MgMnAu₂ (space group P4/mmm, no. 123), vanadium replacing manganese, 1 out of 8; PBEsol (remark: doubtful); density of states within about 0.4 eV of the Fermi level: 0.517 states/eV per atom; net spin moment of the cell: 30.72 μB
Y₃RuO₆ (space group R3̄, no. 148), neutral interstitial copper atom, 40-site supercell; r2SCAN0 (remark: doubtful); computed widest gap near the Fermi level: 2.224 eV; computed gap between filled and empty levels: 2.224 eV